Simulation summary

Within SCAN+rVV10, the (311) surface of Ra2Sn (Fm-3m) (10.2 Å film) (remark: doubtful: it includes the strain energy of another functional's geometry) is found to have a surface energy γ of 0.58 J m⁻².
Ag substituting for Mo in Mo2C (P-31m) (1 in 18) was studied in PET-MAD-S 1.6 (machine-learned potential), where its energy of substitution equals 2.97 eV.
The (010) surface of Ni<sub>2</sub>Zr<sub>2</sub>Ge<sub>3</sub> (Cmcm) (8.5 Å thick film) was studied in HISS, where its density of states within about 0.2 eV of the Fermi energy equals 0.342 states/eV per atom.
The point defect V<sub>Zr</sub><sup>0</sup> in Zr<sub>2</sub>SnSiTe<sub>2</sub> (P-4m2) (24 atoms per supercell) was studied in r2SCAN, where its average outward displacement of the defect's nearest neighbors equals -0.013 Å and its displacement d<sub>max</sub> of the most displaced host atom equals 0.155 Å.
Within LDA, Bi substituting for Au in B11 TiAu (P4/nmm) (25% Bi) is found to have a density of states within about 0.4 eV of the Fermi energy of 0.982 states/eV per atom.
The point defect Tl<sub>In</sub> (next to 10 In and 2 Y) in YIn<sub>7</sub> (Fm-3m) (1 of 28 replaced) was studied in HSE06, where its density of states within about 0.4 eV of the Fermi energy equals 0.426 states/eV per atom.
Within r2SCAN, the (11-20) surface of Ta<sub>2</sub>CN (P-6m2) (4.5 Å thick film) is found to have a calculated energy band gap of 0.00 eV.
The (110) surface of CoNiZnGe (F-43m) (8.1 Å thick film) was studied in PBEsol+DMFT, where its max. long-lived d moment (PM state) equals 0.381 Bohr magnetons, its largest instantaneous d-shell magnetic moment equals 1.442 Bohr magnetons and its quasiparticle mass enhancement equals 1.563.
Within PET-MAD-S 1.6 (machine-learned potential), the point defect V<sub>S</sub><sup>0</sup> in Y<sub>6</sub>As<sub>3</sub>TeS<sub>2</sub> (C2/m) (36-atom supercell, referenced to the pure elements) is found to have an E<sub>form</sub> of 4.69 eV.
The (001) surface of NiPt (I41/amd) (7.6 Å film) was studied in r2SCAN (remark: doubtful), where its orbital moment m<sub>orb</sub> of the most strongly magnetic element equals 0.024 Bohr magnetons.
Within optPBE-vdW, Pd6Ga6Al2Cd (R-3) (remark: doubtful) is found to have a density of states within about 0.4 eV of the Fermi energy of 0.295 states/eV per atom.
Within r2SCAN, the point defect Te<sub>Sr</sub><sup>0</sup> (next to 2 Bi and 4 Te) in Sr<sub>4</sub>BiTe<sub>3</sub> (Pm-3m) (32 atoms per supercell) is found to have an average outward displacement of the defect's nearest neighbors of -0.217 Å and a displacement d<sub>max</sub> of the most displaced host atom of 0.250 Å.
MgSn<sub>2</sub>As<sub>2</sub> (R-3m) was studied in PBEsol, where its density of states within about 0.2 eV of the Fermi energy equals 0.253 states/eV per atom.
Within r2SCAN, the (11-20) surface of BaOsF<sub>6</sub> (R-3) (11.2 Å thick film) is found to have a largest local magnetic moment (spin contribution) of 1.190 Bohr magnetons.
A neutral Te vacancy (site 2 of 9) in a sheet of Bi3InSb2Te9 (30-atom cell) was studied in PBEsol (remark: doubtful), where its E<sub>vac</sub> − E<sub>F</sub> equals 4.63 eV.
Within PBEsol+D3(BJ), the point defect O<sub>S</sub> (site 2 of 4) in Ag<sub>2</sub>ZnSiS<sub>4</sub> (Pc) (1 of 16 replaced) (remark: doubtful: it includes the strain energy of another functional's geometry) is found to have an energy of substitution of -1.31 eV.
Within EAM (force field), the (100) surface of Ti<sub>2</sub>Pt<sub>2</sub>Pd (P4/mbm) (7.3 Å thick film) is found to have a surface energy γ of 1.52 J m⁻².
Within r²SCAN+D3(BJ), a 2D sheet of Ta<sub>2</sub>Te<sub>3</sub> (C2/m) (1L) is found to have an E<sub>vac</sub> − E<sub>F</sub> of 4.74 eV.
Sulfur incorporated on the chlorine sublattice (S(Cl)) in lithium hexachloroiridate(IV) (#148) (16.7% S doping) was studied in MS1, where its density of states within about 0.4 eV of the Fermi energy equals 0.057 states/eV per atom, its DOS spin polarization near E<sub>F</sub> equals -43.07 %, its net spin magnetisation per cell equals 2 Bohr magnetons and its largest local magnetic moment (spin contribution) equals 0.695 Bohr magnetons.
The point defect Si<sub>Cu</sub><sup>0</sup> in ZrCuSi<sub>2</sub> (P4/nmm) (32-atom supercell, referenced to the pure elements) was studied in SevenNet-l3i5 (machine-learned potential), where its E<sub>form</sub> equals 0.13 eV.
Ga substituting for Al (site 3 of 3) in SrAl12 (C2/m) (1 in 24) was studied in BEEF-vdW, where its density of states within about 0.4 eV of the Fermi energy equals 0.417 states/eV per atom.
The point defect Si<sub>N</sub> (site 2 of 5) in In<sub>3</sub>Ga<sub>2</sub>N<sub>5</sub> (Cm) (1 of 15 replaced) was studied in PBEsol, where its energy of substitution equals 3.48 eV.
The (010) surface of K2PtSb2 (Cmcm) (14.5 Å film) was studied in PBEsol (remark: doubtful: the gap is so narrow that the bands may be crossed or inverted), where its calculated energy band gap equals 0.08 eV.
Fe<sub>5</sub>CoNi<sub>4</sub> (P4/m) was studied in PBEsol, where its V/N equals 10.8 Å³ per atom.